Computed values

When Co2 Mg1 Zr2 (space group Immm, No. 71) is calculated with r²SCAN, the mean spins with what they induce (Co) is 0.52 μB.
We ran r²SCAN on Al3 Ge2 Hf3 Mn1 (space group P-62m, No. 189) (remark: The state that began with all its spins parallel has lost its moments, and lies 2.8 meV per spin above this order in r2SCAN, which is far less than parallel spins do in the model. So its spins don't follow the model, and none of these values can be relied on) and found that its mean spins with what they induce (Mn) is 0.52 μB.
We ran r²SCAN on Ag1 Br4 Ni1 (space group P2/m, No. 10) and found that its mean spins with what they induce (Ag) is 0.92 μB and its mean spins with what they induce (Ni) is 2.07 μB.
When Ca1 In1 Ni4 (space group F-43m, No. 216) is calculated with r²SCAN, the mean spins with what they induce (Ni) is 0.18 μB.